DFT results

formula & symmetry & functional & inelastic mean free path of electrons at 5 eV from one-shot GW [nm] & inelastic lifetime τ of 2 eV holes in the G0W0 approximation [fs] & inelastic scattering length of holes at 2 eV in the G0W0 approximation [nm] \\
\hline
intermetallic BaPb$_2$Bi$_2$ & R$\bar{3}$m, no. 166 & G₀W₀@r2SCAN & 1.5 & 18.5 & 7.4 \\
sodium nickel sulfide (NaNi$_3$S$_3$) & P6$_3$/m, no. 176 & G₀W₀@r2SCAN & 1.2 & 3.9 & 0.3 \\